compound & symmetry & system & method & remark & result \\
\hline
Ti & P6_3/mmc, #194 & P_i diffusion, in the fastest direction, within the (001) plane, under 1 bar each of PH3 and H2, as if the solution stayed dilute and no compound formed & r2SCAN+rVV10 + harmonic transition-state theory on rescaled r2SCAN geometries and vibrations & not checked against measurements; reaching this path from the most stable site may cost more; beyond the dilute limit, so only a formal value & log₁₀[Φ/(atoms m⁻¹ s⁻¹)] at 100 °C 32.0; log₁₀[Φ/(atoms m⁻¹ s⁻¹)] at 400 °C 28.3; log₁₀[Φ/(atoms m⁻¹ s⁻¹)] at 800 °C 26.8 \\
MoN & Pnma & O migration by the interstitial mechanism, at rest O takes a site of N and pushes that atom out, in the fastest direction, along [010], under 1 bar of O2, as if the solution stayed dilute and no compound formed & PBEsol + harmonic transition-state theory on rescaled r2SCAN geometries and vibrations & not checked against measurements; the defect's cell may have distorted, which slightly raises its energy; the lowest interstitial has a host atom off its site, which may take a high barrier to reach; in the undisturbed crystal it would dissolve less, bind to vacancies much more strongly and perhaps move faster; the small cell strains the saddle, raising its energy; one saddle of the network is mostly a move of host atoms, with an assumed prefactor; one hop wasn't confirmed by a DFT saddle, so a barrier may be higher; a lower path may have been missed; reaching this path from the most stable site may cost more & log₁₀[Φ/(atoms m⁻¹ s⁻¹)] at 100 °C -35.4; log₁₀[Φ/(atoms m⁻¹ s⁻¹)] at 400 °C -11.9; log₁₀[Φ/(atoms m⁻¹ s⁻¹)] at 800 °C -1.0 \\
Ni2Si & Pnma, #62 & S_i diffusion, in the fastest direction, along [010], under 1 bar each of H2S and H2, as if the solution stayed dilute and no compound formed & PBEsol + harmonic transition-state theory on rescaled r2SCAN geometries and vibrations & not checked against measurements; the small cell strains the interstitial, raising its energy; the small cell strains the saddle, raising its energy; an unconverged hop may be higher & log₁₀[Φ/(atoms m⁻¹ s⁻¹)] at 100 °C -41.7; log₁₀[Φ/(atoms m⁻¹ s⁻¹)] at 400 °C -14.6; log₁₀[Φ/(atoms m⁻¹ s⁻¹)] at 800 °C -1.9 \\
Mo2C & Pbcn, #60 & O_i diffusion, in the fastest direction, along [001], under 1 bar of O2, as if the solution stayed dilute and no compound formed & r2SCAN + harmonic transition-state theory & not checked against measurements; the lowest interstitial has a host atom off its site, which may take a high barrier to reach; in the undisturbed crystal it would dissolve less, bind to vacancies more strongly and perhaps move faster; reaching this path from the most stable site may cost more & log₁₀[Φ/(atoms m⁻¹ s⁻¹)] at 800 °C 15.4 \\
Ti5Si3 & P6_3/mcm, #193 & H_i diffusion, no tunneling, in the fastest direction, along [001], under 1 bar of H2, as if the solution stayed dilute and no compound formed & RPBE + harmonic transition-state theory on rescaled r2SCAN geometries and vibrations & not checked against measurements & log₁₀[Φ/(atoms m⁻¹ s⁻¹)] at 800 °C 18.7 \\
HfN & Fm-3m & C migration by the interstitial mechanism, at rest C takes a site of N and pushes that atom out, under 1 bar each of CH4 and H2, as if the solution stayed dilute and no compound formed & r2SCAN+rVV10 + harmonic transition-state theory on rescaled r2SCAN geometries and vibrations & not checked against measurements; reaching this path from the most stable site may cost more & log₁₀[Φ/(atoms m⁻¹ s⁻¹)] at 100 °C -72.0; log₁₀[Φ/(atoms m⁻¹ s⁻¹)] at 400 °C -27.5; log₁₀[Φ/(atoms m⁻¹ s⁻¹)] at 800 °C -6.6 \\
WN & Pm-3m, #221 & H_i diffusion, no tunneling, under 1 bar of H2, as if the solution stayed dilute and no compound formed & PBEsol + harmonic transition-state theory on rescaled r2SCAN geometries and vibrations & not checked against measurements; beyond the dilute limit, so only a formal value & log₁₀[Φ/(atoms m⁻¹ s⁻¹)] at 100 °C -0.5 \\
V2N & P-31m & F migration by the interstitial mechanism, in the fastest direction, within the (001) plane, under 1 bar of F2, as if the solution stayed dilute and no compound formed & RPBE + harmonic transition-state theory on rescaled r2SCAN geometries and vibrations & not checked against measurements; reaching this path from the most stable site may cost more & log₁₀[Φ/(atoms m⁻¹ s⁻¹)] at 100 °C 8.6; log₁₀[Φ/(atoms m⁻¹ s⁻¹)] at 400 °C 12.5; log₁₀[Φ/(atoms m⁻¹ s⁻¹)] at 800 °C 14.4 \\
TiAlN2 & I4_1/amd, #141 & S_i diffusion, at rest S takes a site of N and pushes that atom out, in the fastest direction, within the (001) plane, under 1 bar each of H2S and H2, as if the solution stayed dilute and no compound formed & RPBE + harmonic transition-state theory on rescaled r2SCAN geometries and vibrations & not checked against measurements; the small cell strains the interstitial, raising its energy; the small cell strains the saddle, raising its energy; one saddle of the network is mostly a move of host atoms, with an assumed prefactor; a lower path may have been missed & log₁₀[Φ/(atoms m⁻¹ s⁻¹)] at 100 °C -106.2; log₁₀[Φ/(atoms m⁻¹ s⁻¹)] at 400 °C -50.3; log₁₀[Φ/(atoms m⁻¹ s⁻¹)] at 800 °C -24.2 \\
ZrB2 & P6/mmm, #191 & Cl_i diffusion, in the fastest direction, along [001], under 1 bar each of HCl and H2, as if the solution stayed dilute and no compound formed & r2SCAN+rVV10 + harmonic transition-state theory on rescaled r2SCAN geometries and vibrations & not checked against measurements & log₁₀[Φ/(atoms m⁻¹ s⁻¹)] at 100 °C -158.5; log₁₀[Φ/(atoms m⁻¹ s⁻¹)] at 400 °C -80.2; log₁₀[Φ/(atoms m⁻¹ s⁻¹)] at 800 °C -43.9 \\
Ti3SiC2 & P6_3/mmc, #194 & O_i diffusion, at rest O takes a site of C and pushes that atom out, in the fastest direction, within the (001) plane, under 1 bar of O2, as if the solution stayed dilute and no compound formed & r2SCAN + harmonic transition-state theory & not checked against measurements; the lowest interstitial has a host atom off its site, which may take a high barrier to reach; reaching this path from the most stable site may cost more; beyond the dilute limit, so only a formal value & log₁₀[Φ/(atoms m⁻¹ s⁻¹)] at 100 °C 38.4; log₁₀[Φ/(atoms m⁻¹ s⁻¹)] at 400 °C 29.2; log₁₀[Φ/(atoms m⁻¹ s⁻¹)] at 800 °C 25.0 \\
AuAl2 & Fm-3m & Ar migration by the interstitial mechanism, on the way Ar takes a site of Al and pushes that atom out, under 1 bar of Ar, as if the solution stayed dilute and no compound formed & RPBE + harmonic transition-state theory on rescaled r2SCAN geometries and vibrations & not checked against measurements; one saddle of the network is mostly a move of host atoms, with an assumed prefactor & log₁₀[Φ/(atoms m⁻¹ s⁻¹)] at 100 °C -72.6; log₁₀[Φ/(atoms m⁻¹ s⁻¹)] at 400 °C -32.8; log₁₀[Φ/(atoms m⁻¹ s⁻¹)] at 800 °C -14.3 \\
ZrN & Fm-3m, #225 & Br_i diffusion, at rest Br takes a site of N and pushes that atom out, under 1 bar of Br2, as if the solution stayed dilute and no compound formed & RPBE + harmonic transition-state theory on rescaled r2SCAN geometries and vibrations & not checked against measurements; the small cell strains the interstitial, raising its energy; the small cell strains the saddle, raising its energy & log₁₀[Φ/(atoms m⁻¹ s⁻¹)] at 100 °C -138.0; log₁₀[Φ/(atoms m⁻¹ s⁻¹)] at 400 °C -68.9; log₁₀[Φ/(atoms m⁻¹ s⁻¹)] at 800 °C -36.8 \\
NbB2 & P6/mmm, #191 & Cl_i diffusion, in the fastest direction, along [001], under 1 bar of Cl2, as if the solution stayed dilute and no compound formed & r2SCAN+rVV10 + harmonic transition-state theory on rescaled r2SCAN geometries and vibrations & not checked against measurements; the real crystal is probably full of vacancies, unlike this ideal one; the small cell strains the interstitial, raising its energy; the small cell strains the saddle, raising its energy & log₁₀[Φ/(atoms m⁻¹ s⁻¹)] at 100 °C -144.1; log₁₀[Φ/(atoms m⁻¹ s⁻¹)] at 400 °C -72.1; log₁₀[Φ/(atoms m⁻¹ s⁻¹)] at 800 °C -38.6 \\
W2C & P-31m & Cl migration by the interstitial mechanism, in the fastest direction, within the (001) plane, under 1 bar each of HCl and H2, as if the solution stayed dilute and no compound formed & r2SCAN+rVV10 + harmonic transition-state theory on rescaled r2SCAN geometries and vibrations & not checked against measurements; reaching this path from the most stable site may cost more & log₁₀[Φ/(atoms m⁻¹ s⁻¹)] at 100 °C -82.6; log₁₀[Φ/(atoms m⁻¹ s⁻¹)] at 400 °C -38.5; log₁₀[Φ/(atoms m⁻¹ s⁻¹)] at 800 °C -17.9 \\
TiSi2 & Cmcm & N migration by the interstitial mechanism, in the fastest direction, along [001], under 1 bar each of NH3 and H2, as if the solution stayed dilute and no compound formed & r2SCAN+rVV10 + harmonic transition-state theory on rescaled r2SCAN geometries and vibrations & not checked against measurements; an unconverged hop may be higher & log₁₀[Φ/(atoms m⁻¹ s⁻¹)] at 100 °C -14.3; log₁₀[Φ/(atoms m⁻¹ s⁻¹)] at 400 °C 2.6; log₁₀[Φ/(atoms m⁻¹ s⁻¹)] at 800 °C 10.7 \\